Simulation summary

bond scission of adsorbed CH₃C(C)C(CH)CH₃ that gives CH₃C(C)C(C)CH₃* and H* on ruthenium (101̄1)
functional: harmonic transition-state theory on rev-vdW-DF2
remark: this method missed its lab check on barriers
decadic logarithm of the forward rate coefficient in s⁻¹ at 200 °C: 9.8
decadic logarithm of the forward rate coefficient in s⁻¹ at 300 °C: 10.4
decadic logarithm of the forward rate coefficient in s⁻¹ at 400 °C: 10.9
log10 of the backward rate constant in site⁻¹ s⁻¹ at 300 °C and unit coverages: 4.9